According to HSE06-D3(BJ)//r2SCAN+rVV10, tetrakis(ethylmethylamido)hafnium adsorbed on a full inhibitor layer of acetic acid (bound by AcOH + OH* → C2H3O2* + H2O; 3.4 per nm²), less one molecule per cell, on non-crystalline SiO₂ with 4.1 surface OH groups per square nanometer (1.45 nm² supercell) (remark: not checked against measurements; one patch of a glass that a learned potential made; the slab has a lower form) has a molecular adsorption energy, E(surface + molecule) − E(surface) − E(molecule) of -0.89 eV.

At the ωB97M-V//r2SCAN+rVV10 level, MoO2Cl2 adsorbed on a full inhibitor layer of acetic acid (bound by AcOH + NH2* → C2H3O2* + NH3; 4.3 per nm²), less one molecule per cell, on amorphous Si₃N₄ film surface with NH₂ and NH site densities of 4.3 and 4.3 nm⁻², respectively (1.16 nm² supercell) (remark: not checked against measurements; one patch of a glass that a learned potential made; the slab has a lower form) shows a molecular adsorption energy, E(surface + molecule) − E(surface) − E(molecule) of -1.38 eV.

At the optB88-vdW//r2SCAN+rVV10 level, Mo(CO)6 adsorbed on a full inhibitor layer of isopropanol (bound by iPrOH → C3H7O* + ½ H2; 4.0 per nm²), less one molecule per cell, on bare W(110) (1.48 nm² cell) (remark: not checked against measurements; it binds more strongly between the inhibitors) shows a molecular adsorption energy, E(surface + molecule) − E(surface) − E(molecule) of -0.52 eV.